Computed values

According to DFT (PBEsol), Co6ZnGaGe4 (cobalt zinc gallium germanide) [P6/mmm] has an E_f of -0.25 eV/atom. According to DFT (PBEsol), SnIn2Br2I2 [C2/m] has an E_f of -0.70 eV/atom. At the mBEEF level, Ga2PBi [I-42d] (remark: doubtful: it includes the strain energy of another functional's geometry) shows an E_f of -0.17 eV/atom. According to OFR2, Hg2PbGeP4 [I-4] has an E_f of 0.09 eV/atom.